formula  space group  case  theory  remark  isotropic hyperfine parameter a for zirconium-91 [MHz]
monoclinic O$_2$Zr  P2$_1$/c, no. 14  (F$_\text{i}$–Cl$_\text{O}$) defect complex, charge -1, spin 1/2, on the O site with 3 Zr at a mean 2.09 Å, about C1 symmetry, nucleus: Zr with 7 O at 2.05 to 2.28 Å, 5.63 Å from the atom with the most spin  DD-PBE0 on HSE06 geometries  hardly checked against measurements for such a metal; much of the isotropic part may be the PAW potential's error; the isotropic part is numerically unsure by about 3 MHz; the orbital term is left out, and may be large; the isotropic part lacks core polarization  -4.45